Computed values

a free-standing (-111) slab of monoclinic (P21/c) HfO2 with 6 cation layers (neodymium doping in the innermost layers, 2 Nd in place of Hf plus 1 O vacancy per 44 Å², bare surfaces) was studied in r2SCAN on r2SCAN+rVV10 geometries (remark: not checked against measurements), where its solution energy (taking up hexagonal Nd2O3 and giving off monoclinic HfO2) equals 0.983 eV per Nd and its magnitude of the change on doping in the vacuum-level step equals 0.43 eV.